First-principles data

Mg₂Rh₅GaB₂ (P4/mbm, No. 127) / r2SCAN / ε′(633 nm): 2.1 / imaginary dielectric function ε_2(633 nm): 16
Pt₅AgP₂ (Immm, No. 71) / r2SCAN / ε′(633 nm): 3.2 / imaginary dielectric function ε_2(633 nm): 19
LaMg2Al9 (R-3m) / r2SCAN / ε′(633 nm): -23 / imaginary dielectric function ε_2(633 nm): 29
Pd₈CuSi₂ (C2/m, No. 12) / r2SCAN / ε′(633 nm): -6.2 / imaginary dielectric function ε_2(633 nm): 17
La₂YAg₂ (P2₁/m, No. 11) / r2SCAN / ε′(633 nm): -9.4 / imaginary dielectric function ε_2(633 nm): 18
V₂Ir₃Pt (Cmmm, No. 65) / r2SCAN / ε′(633 nm): 1.4 / imaginary dielectric function ε_2(633 nm): 45
Mg₈Pt₂Sn (C2/m, No. 12) / r2SCAN / ε′(633 nm): -12 / imaginary dielectric function ε_2(633 nm): 22
WNi₄Pd₃ (I4/mmm, No. 139) / r2SCAN / ε′(633 nm): -7.7 / imaginary dielectric function ε_2(633 nm): 31
Mo₄GaSnC₂ (P6̄m2, No. 187) / r2SCAN / ε′(633 nm): -5.8 / imaginary dielectric function ε_2(633 nm): 20
Rb₂Cu₂ScS₄ (C2/m, No. 12) / r2SCAN / ε′(633 nm): 5.4 / imaginary dielectric function ε_2(633 nm): 1.4
Ca₂Pd₃AuSb₄ (P4̄m2, No. 115) / r2SCAN / ε′(633 nm): -2.7 / imaginary dielectric function ε_2(633 nm): 7.4
LiMg2Ga (Fm-3m) / r2SCAN / ε′(633 nm): 9.0 / imaginary dielectric function ε_2(633 nm): 65
BaGaSn (P3m1, No. 156) / r2SCAN / ε′(633 nm): 2.3 / imaginary dielectric function ε_2(633 nm): 19
ScPtAl4Ge2 (R-3m) / r2SCAN / ε′(633 nm): 12 / imaginary dielectric function ε_2(633 nm): 26
Ca₂Pt₆GeP (Pmmn, No. 59) / r2SCAN / ε′(633 nm): 0.09 / imaginary dielectric function ε_2(633 nm): 16
Sr₂Pd₃CuGe₄ (P4̄m2, No. 115) / r2SCAN / ε′(633 nm): -4.7 / imaginary dielectric function ε_2(633 nm): 11
La₄Pd₂O (I4/mmm, No. 139) / r2SCAN / ε′(633 nm): 0.13 / imaginary dielectric function ε_2(633 nm): 15
Ta₂Co₂RuIrZn₂ (P4̄m2, No. 115) / r2SCAN / ε′(633 nm): 14 / imaginary dielectric function ε_2(633 nm): 20
BaZnSi (Pmmm, No. 47) / r2SCAN / ε′(633 nm): 3.5 / imaginary dielectric function ε_2(633 nm): 9.1
Ag₄AuZn₁₀ (C2/m, No. 12) / r2SCAN / ε′(633 nm): -21 / imaginary dielectric function ε_2(633 nm): 9.8
V₄Mo₃Cr (P4/mmm, No. 123) / r2SCAN / ε′(633 nm): 3.8 / imaginary dielectric function ε_2(633 nm): 29
La2Y2In (R-3m) / r2SCAN / ε′(633 nm): -6.9 / imaginary dielectric function ε_2(633 nm): 28
CoRuIr (Imm2, No. 44) / r2SCAN / ε′(633 nm): -17 / imaginary dielectric function ε_2(633 nm): 47
zinc-blende indium nitride / r2SCAN / ε′(633 nm): 6.2 / imaginary dielectric function ε_2(633 nm): 2.8
CaRh₃Ge₆ (Cmcm, No. 63) / r2SCAN / ε′(633 nm): 3.5 / imaginary dielectric function ε_2(633 nm): 19
Hf₂ZrInC (P4/mmm, No. 123) / r2SCAN / ε′(633 nm): 14 / imaginary dielectric function ε_2(633 nm): 13
Pd₈AlSi₂ (C2/m, No. 12) / r2SCAN / ε′(633 nm): -2.7 / imaginary dielectric function ε_2(633 nm): 18
CaSn₇ (Fm3̄m, No. 225) / r2SCAN / ε′(633 nm): -35 / imaginary dielectric function ε_2(633 nm): 22
Nb₄CuC₂S (P6̄m2, No. 187) / r2SCAN / ε′(633 nm): -1.7 / imaginary dielectric function ε_2(633 nm): 18
Sb₃O₇ (Imma, No. 74) / r2SCAN / ε′(633 nm): 3.8 / imaginary dielectric function ε_2(633 nm): 0.14
NiPd₃Te₂ (Ibam, No. 72) / r2SCAN / ε′(633 nm): -4.3 / imaginary dielectric function ε_2(633 nm): 12
InGa₄Bi (P6/mmm, No. 191) / r2SCAN / ε′(633 nm): -23 / imaginary dielectric function ε_2(633 nm): 34